First-principles data

compound & space group & system & theory & remark & result \\
\hline
Cd2HgZn3Te6 & P3m1 & neutral Cd vacancy (site 2 of 2), 36-atom cell & LDA & doubtful & cell spin magnetic moment 0.461 μ_B; highest spin magnetic moment among all atomic sites 0.103 μ_B \\
Pb2Sb3AsO12 & P312 & - & SevenNet-l3i5 (machine-learned potential) & - & bulk modulus 95 GPa \\
MoWSeTe$_3$ & #8 & neutral tellurium vacancy defect (VTe) (site 6 of 6), periodic cell with 24 atoms & PBE0 & - & computed energy gap between occupied and unoccupied states 0.000 eV \\
YScTaNbO8 & P2 & - & B3LYP & - & computed band gap 5.55 eV \\
B$_2$NP(11-20) & #160 & 5.8 Å slab & PBE & - & conduction band minimum below the vacuum level 4.20 eV \\
Cd$_5$S$_3$SeTe & #8 & neutral cadmium vacancy defect (VCd) (site 4 of 5), supercell size: 30 atoms, reference: pure elements & PBEsol & - & defect formation enthalpy ΔH$_f$ 3.49 eV \\
Cd4SSeTe2 & R3m & Va_Cd^0 (next to 1 S and 3 Se), 32-atom cell & PBE & - & computed width of the largest electronic gap close to E$_F$ 0.559 eV; computed energy gap between occupied and unoccupied states 0.000 eV \\
VNb$_3$O$_8$ & #71 & - & SevenNet-0 (machine-learned potential) & - & elastic Debye temperature θ$_D$ 466.7 K \\